Computed values

crystal & system & theory & remark & energy measured from the phase-separated perovskites 0.5 SrTiO3 + 0.5 BaZrO3 [meV per formula unit] \\
\hline
(110) superlattice composed of the perovskites SrTiO3 and BaZrO3 & 2 and 2 cation planes in turn, stress-free & LDA & not checked against measurements & 143.4 \\